{"formula": "the reaction Al(CH3)2Cl2* → Al(CH3)2Cl* + Cl* on Al-terminated Al3Ti(110)", "xc": "harmonic transition-state theory on optB88-vdW//rev-vdW-DF2", "remark": "the same calculation in rev-vdW-DF2 missed its lab check on barriers; an adsorbate has partly split; the saddle is mainly another motion than the bond's breaking", "log10 of the backward rate constant in s⁻¹ (300 °C, per site at unit coverages)": 10.3}
{"formula": "reaction Co(NO)* → Co* + NO* on Co/Si-terminated CoSi(100) precovered with 15.4 Si per nm²", "case": "1.17 nm² cell", "xc": "harmonic transition-state theory on RPBE//rev-vdW-DF2", "remark": "the surface itself rearranges; the layer rearranges into a higher form than its reference, and a lower one may exist; the program warned about an electronic state", "log10 of the backward rate constant in s⁻¹ (300 °C, per site at unit coverages)": 1.1}
{"formula": "SiH2I(a) → SiHI(a) + H(a) on the Si-terminated (10-12) face of NbSi2", "xc": "harmonic transition-state theory on rev-vdW-DF2", "remark": "this method missed its lab check on barriers; further bonds break past the saddle", "log10 of the backward rate constant in s⁻¹ (300 °C, per site at unit coverages)": 9.7}
{"formula": "reaction SiF* + H* → HF* + Si* on Si-terminated C54-TiSi2(111)", "xc": "harmonic transition-state theory on optB88-vdW//rev-vdW-DF2", "remark": "the same calculation in rev-vdW-DF2 missed its lab check on barriers; the surface itself rearranges; a lower path, on which other bonds change too, may exist", "log10 of the backward rate constant in s⁻¹ (300 °C, per site at unit coverages)": 8.6}
{"formula": "SiI2(a) → SiI(a) + I(a) on the Si-terminated (111) face of NiSi2", "xc": "harmonic transition-state theory on RPBE//rev-vdW-DF2", "remark": "no saddle, as the path falls straight to the products; a reactant or product has no intact minimum", "log10 of the backward rate constant in s⁻¹ (300 °C, per site at unit coverages)": 10.3}
{"formula": "the reaction Al(dmap)Cl* → Al(dmap)* + Cl* on Al/Ni-terminated NiAl(110)", "case": "dmap: 1-dimethylamino-2-propoxide", "xc": "harmonic transition-state theory on rev-vdW-DF2", "remark": "this method missed its lab check on barriers; a lower minimum than the products' lies just after the saddle", "log10 of the backward rate constant in s⁻¹ (300 °C, per site at unit coverages)": 13.1}
{"formula": "surface reaction SiH2N(C(CH3)(NCH3))(CH3)(ads) → SiHN(C(CH3)(NCH3))(CH3)(ads) + H(ads) on NiSi(111) (Ni/Si termination)", "xc": "harmonic transition-state theory on optB88-vdW//rev-vdW-DF2", "remark": "the same calculation in rev-vdW-DF2 missed its lab check on barriers; the surface itself rearranges; the barrier may be too low, as DFT didn't follow the whole path", "log10 of the backward rate constant in s⁻¹ (300 °C, per site at unit coverages)": 5.3}
{"formula": "N–O bond scission of NO* to N* + O* over the Si termination of CoSi2(111)", "xc": "harmonic transition-state theory on r2SCAN+rVV10//rev-vdW-DF2", "remark": "the same calculation in rev-vdW-DF2 missed its lab check on barriers; the surface itself rearranges", "log10 of the backward rate constant in s⁻¹ (300 °C, per site at unit coverages)": -4.8}
{"formula": "Zn(C2H5)2F* → Zn(C2H5)F* + C2H5* on Ir(111)", "xc": "harmonic transition-state theory on r2SCAN+rVV10//rev-vdW-DF2", "remark": "the same calculation in rev-vdW-DF2 missed its lab check on barriers; no saddle, as the path falls straight to the products; a reactant or product has no intact minimum", "log10 of the backward rate constant in s⁻¹ (300 °C, per site at unit coverages)": -1.4}
{"formula": "the reaction SiI2* → SiI* + I* on Si-terminated tetragonal WSi2(112)", "xc": "harmonic transition-state theory on optB88-vdW//rev-vdW-DF2", "remark": "the same calculation in rev-vdW-DF2 missed its lab check on barriers; the saddle is mainly another motion than the bond's breaking", "log10 of the backward rate constant in s⁻¹ (300 °C, per site at unit coverages)": 8.9, "log10 of the reaction probability per collision from the gas (300 °C)": 0.0}
{"formula": "surface reaction SiCl3F* → SiCl2F* + Cl* on the Ni-terminated δ-Ni2Si(100) surface (axes b < a < c)", "xc": "harmonic transition-state theory on RPBE//rev-vdW-DF2", "log10 of the backward rate constant in s⁻¹ (300 °C, per site at unit coverages)": 0.1, "log10 of the reaction probability per collision from the gas (300 °C)": -9.4}
{"formula": "the reaction Si2H6* → 2 SiH3* on Mo(110) precovered with 3.6 Br per nm²", "case": "1.12 nm² cell", "xc": "harmonic transition-state theory on r2SCAN+rVV10//rev-vdW-DF2", "remark": "the same calculation in rev-vdW-DF2 missed its lab check on clean surfaces' barriers; an adsorbed state may be short-lived; only an estimate, as no saddle converged; further bonds break past the saddle", "log10 of the backward rate constant in s⁻¹ (300 °C, per site at unit coverages)": -9.5}
{"formula": "SiF3N(CH3)2(a) → SiF2N(CH3)2(a) + F(a) on the Si-terminated (10-12) face of TaSi2", "xc": "harmonic transition-state theory on RPBE//rev-vdW-DF2", "remark": "DFT didn't follow the whole path", "log10 of the backward rate constant in s⁻¹ (300 °C, per site at unit coverages)": -1.4, "log10 of the reaction probability per collision from the gas (300 °C)": -17.5}
{"formula": "the reaction Mo(HI)NI* → MoNI* + HI* on Mo/N-terminated β-Mo2N(001)", "xc": "harmonic transition-state theory on optB88-vdW//rev-vdW-DF2", "remark": "the same calculation in rev-vdW-DF2 missed its lab check on barriers; no saddle, and the path may rise further; a reactant or product has no intact minimum", "log10 of the backward rate constant in s⁻¹ (300 °C, per site at unit coverages)": 9.2}
{"formula": "the reaction CHNH2* → CNH2* + H* on Si/Ti-terminated Ti5Si3(0001)", "xc": "harmonic transition-state theory on RPBE//rev-vdW-DF2", "remark": "its magnetic state may differ from rev-vdW-DF2's; the program warned about an electronic state", "log10 of the backward rate constant in s⁻¹ (300 °C, per site at unit coverages)": -0.9}
{"formula": "reaction Al(CH3)3* + RuCl4* → Al(CH3)3Cl* + RuCl3* on the Al-terminated RuAl(100) surface", "xc": "harmonic transition-state theory on r2SCAN+rVV10//rev-vdW-DF2", "remark": "the same calculation in rev-vdW-DF2 missed its lab check on barriers; an adsorbate has partly split; a bond is so stretched that an adsorbate may be little more than its pieces; close to its periodic image, so may depend on the cell's size; further bonds break past the saddle", "log10 of the backward rate constant in s⁻¹ (300 °C, per site at unit coverages)": 6.8}
{"formula": "elementary step CNH* → NH* + C* on Al3Sc(111) with mixed Al/Sc termination", "xc": "harmonic transition-state theory on RPBE//rev-vdW-DF2", "remark": "an adsorbed atom has sunk below the surface", "log10 of the backward rate constant in s⁻¹ (300 °C, per site at unit coverages)": -4.5}
{"formula": "reaction Ru(cymene)(chd)* → Ru(cymene)* + chd* on Ru(0001)", "case": "chd: 1,3-cyclohexadiene, cymene: p-cymene", "xc": "harmonic transition-state theory on RPBE//rev-vdW-DF2", "remark": "the path may rise further; only an estimate, as no saddle converged", "log10 of the backward rate constant in s⁻¹ (300 °C, per site at unit coverages)": -15.0, "log10 of the reaction probability per collision from the gas (300 °C)": -20.5}
{"formula": "reaction RhCp(CO)2* → Rh(cyclo[CCHCHCHCH])(CO)2* + H* on Rh(211)", "xc": "harmonic transition-state theory on rev-vdW-DF2", "remark": "this method missed its lab check on barriers; the barrier may be too low, as DFT didn't follow the whole path; it probably has a faster way to split", "log10 of the backward rate constant in s⁻¹ (300 °C, per site at unit coverages)": 8.9, "log10 of the reaction probability per collision from the gas (300 °C)": 0.0}
{"formula": "the reaction SiCl3N(C(CH3)(NCH3))(CH3)* → SiCl2N(C(CH3)(NCH3))(CH3)* + Cl* on Ru/Si-terminated CsCl-type RuSi(110)", "xc": "harmonic transition-state theory on optB88-vdW//rev-vdW-DF2", "remark": "the same calculation in rev-vdW-DF2 missed its lab check on barriers", "log10 of the backward rate constant in s⁻¹ (300 °C, per site at unit coverages)": -6.0, "log10 of the reaction probability per collision from the gas (300 °C)": -7.1}
{"formula": "surface reaction (CH3)3CN_ad → CH3C(CH2)(CH3)N_ad + H_ad on Si-terminated MoSi2(112) (tetragonal phase) in the presence of 7.3 coadsorbed N per nm²", "case": "1.24 nm² cell", "xc": "harmonic transition-state theory on rev-vdW-DF2", "remark": "this method missed its lab check on clean surfaces' barriers; the surface itself rearranges; the layer rearranges into a higher form than its reference, and a lower one may exist; the layer has a lower arrangement that the search missed; may include a further rebuilding of the surface; may be too fast, as any rise to the separated fragments isn't counted", "log10 of the backward rate constant in s⁻¹ (300 °C, per site at unit coverages)": -7.2}
{"formula": "the reaction Al(CH3CH(CH2)CH3)3Cl* → Al(CH3CH(CH2)CH3)2Cl* + CH3CH(CH2)CH3* on Al/Rh-terminated RhAl(110)", "xc": "harmonic transition-state theory on optB88-vdW//rev-vdW-DF2", "remark": "the same calculation in rev-vdW-DF2 missed its lab check on barriers; an adsorbate has partly split", "log10 of the backward rate constant in s⁻¹ (300 °C, per site at unit coverages)": 1.6}
{"formula": "the reaction hfac* + H2O* → Hhfac* + OH* on Cu(111)", "case": "Hhfac: hexafluoroacetylacetone (enol), hfac: hexafluoroacetylacetonate", "xc": "harmonic transition-state theory on r2SCAN+rVV10//rev-vdW-DF2", "remark": "the same calculation in rev-vdW-DF2 missed its lab check on barriers", "log10 of the backward rate constant in s⁻¹ (300 °C, per site at unit coverages)": 12.9}
{"formula": "surface step CH2CHC(O)CHCHCHC* + O* → CH2CHC(O)CHCCHC* + OH* on the (111) face of nickel", "xc": "harmonic transition-state theory on RPBE//rev-vdW-DF2", "log10 of the backward rate constant in s⁻¹ (300 °C, per site at unit coverages)": 4.0}
{"formula": "reaction Co(Me-amd)* → Co(CH3NC(CH3)NCH2)* + H* on Al/Co-terminated CoAl(110)", "case": "Me-amd: N,N'-dimethylacetamidinate", "xc": "harmonic transition-state theory on optB88-vdW//rev-vdW-DF2", "remark": "the same calculation in rev-vdW-DF2 missed its lab check on barriers; the program warned about an electronic state", "log10 of the backward rate constant in s⁻¹ (300 °C, per site at unit coverages)": 3.9}
{"formula": "the reaction H2O2* → OOH* + H* on W(110)", "xc": "harmonic transition-state theory on r2SCAN+rVV10//rev-vdW-DF2", "remark": "the same calculation in rev-vdW-DF2 missed its lab check on barriers; probably too high; only an estimate, as no saddle converged; a reactant or product has no intact minimum", "log10 of the backward rate constant in s⁻¹ (300 °C, per site at unit coverages)": 10.0}
{"formula": "reaction Si(CH3)3(N(C(CH3)(NCH(CH3)2))(CH(CH3)2))* → iPr-amd* + Si(CH3)3* on Co(0001)", "case": "iPr-amd: N,N'-diisopropylacetamidinate", "xc": "harmonic transition-state theory on RPBE//rev-vdW-DF2", "log10 of the backward rate constant in s⁻¹ (300 °C, per site at unit coverages)": -17.2, "log10 of the reaction probability per collision from the gas (300 °C)": -40.7}
{"formula": "reaction Ta(N(CH3)2)5* + H* → Ta(N(CH3)2)4* + HN(CH3)2* on Al-terminated Al3Ta(110)", "xc": "harmonic transition-state theory on optB88-vdW//rev-vdW-DF2", "remark": "the same calculation in rev-vdW-DF2 missed its lab check on barriers; the saddle is only one stage's, and another may be higher; DFT didn't follow the whole path", "log10 of the backward rate constant in s⁻¹ (300 °C, per site at unit coverages)": -4.9}
{"formula": "CH3C(a) → CH3(a) + C(a) on TiAl(110) (γ phase, Al-terminated)", "xc": "harmonic transition-state theory on r2SCAN+rVV10//rev-vdW-DF2", "remark": "the same calculation in rev-vdW-DF2 missed its lab check on barriers; a lower minimum than the products' lies just after the saddle; the slab's lower magnetic state isn't used", "log10 of the backward rate constant in s⁻¹ (300 °C, per site at unit coverages)": 3.2}
{"formula": "the reaction CO* → C* + O* on Al-terminated θ-CuAl2(001) precovered with 10.9 O per nm²", "case": "1.46 nm² cell", "xc": "harmonic transition-state theory on optB88-vdW//rev-vdW-DF2", "remark": "the same calculation in rev-vdW-DF2 missed its lab check on clean surfaces' barriers; the surface itself rearranges; the layer rearranges into a higher form than its reference, and a lower one may exist; the layer has a lower arrangement that the search missed; the saddle has no imaginary mode on a rigid slab; may include a further rebuilding of the surface; the saddle is mainly another motion than the bond's breaking", "log10 of the backward rate constant in s⁻¹ (300 °C, per site at unit coverages)": -18.7}